First-principles data

With B3LYP-D4/C-PCM, we obtain for the second transition state in the aqueous oxidation of the Si-H bond of SiF3-H by H2O2 with HF (3 further explicit waters, etchant at 1 mol/L, its parts already together, multistep oxidation; at this point: H-O forms, Si-H breaks and O-O breaks) a Si-H distance (bond to the leaving group) of 1.551 Å and a magnitude of the imaginary frequency of 595 cm-1.

Calculations on the transition state in the aqueous oxidation of the Si-H bond of Si(OSiH3)3-H (a cluster model of silicon's native oxide) by Br2 (3 further explicit waters, etchant at 1 mol/L, one-step oxidation; at this point: Si-O forms, H-Br forms, Si-H breaks and Br-Br breaks) with B3LYP-D4/C-PCM yield a Si-H distance (bond to the leaving group) of 1.492 Å, a magnitude of the imaginary frequency of 93 cm-1, a Si-O distance (forming bond) of 2.256 Å and an angle between the forming bond and the bond to the leaving group of 74 degrees.

Calculations on the third transition state in the aqueous cleavage of the Si-H bond of Si(OSiH3)(SiH3)2-H (a cluster model of silicon's native oxide) by water (helped by H3PO4) (3 further explicit waters, etchant at 1 mol/L, associative path; at this point: Si-H breaks and 2 H transfers) with B3LYP-D4/C-PCM yield a Si-H distance (bond to the leaving group) of 1.801 Å and a magnitude of the imaginary frequency of 719 cm-1.

Calculations on the transition state for the gas-phase protolysis reaction SiH$_{2}$ClN(CH$_{3}$)$_{2}$ + HCl → SiHCl$_{2}$N(CH$_{3}$)$_{2}$ + H$_{2}$ (singlet pathway) with ωB97X-D3(BJ) yield a Si-H distance (breaking bond) of 1.72 Å, a Si-H Mayer bond order (breaking bond) of 0.40, a H-Cl distance (breaking bond) of 1.74 Å, a H-Cl Mayer bond order (breaking bond) of 0.25, a Si-Cl distance (forming bond) of 2.53 Å and a Si-Cl Mayer bond order (forming bond) of 0.57.

With B3LYP-D4/C-PCM, we obtain for the second transition state in the aqueous oxidation of the Si-H bond of Si(SiH3)2(OH)-H (a cluster model of silicon) by H2SO5 (3 further explicit waters, etchant at 1 mol/L, its parts already together, multistep oxidation; at this point: H-O forms, Si-H breaks, O-O breaks and 2 H transfers) a Si-H distance (bond to the leaving group) of 1.582 Å and a magnitude of the imaginary frequency of 526 cm-1.

Calculations on the second intermediate in the aqueous oxidation of the Si-H bond of SiF3-H by H2O2 with F⁻ (3 further explicit waters, etchant at 1 mol/L, its parts already together, multistep oxidation; at this point: adduct) with B3LYP-D4/C-PCM yield a Si-H distance (bond to the leaving group) of 1.484 Å.

Calculations on the transition state of the gas-phase oxidative addition Mo(EtCp)2 + SiH4 → MoH(EtCp)2(SiH3) (singlet pathway) with ωB97X-D3(BJ) (remark: spin-contaminated) yield a Si-H distance (breaking bond) of 1.50 Å, a Si-H Mayer bond order (breaking bond) of 0.84, a Mo-Si distance (forming bond) of 3.53 Å, a Mo-Si Mayer bond order (forming bond) of 0.12, a Mo-H distance (forming bond) of 2.36 Å and a Mo-H Mayer bond order (forming bond) of 0.11.

Calculations on the gas-phase oxidative addition RhCp + SiHCl3 → RhH(SiCl3)Cp with ωB97X-D3(BJ) (remark: an atom bridges the metal and another atom in the product) yield a Si-H distance (broken bond, in the product) of 2.25 Å, a Si-H Mayer bond order (broken bond, in the product) of 0.16, a Rh-Si distance (new bond in the product) of 2.18 Å, a Rh-Si Mayer bond order (new bond in the product) of 0.99, a Rh-H distance (new bond in the product) of 1.56 Å and a Rh-H Mayer bond order (new bond in the product) of 0.76.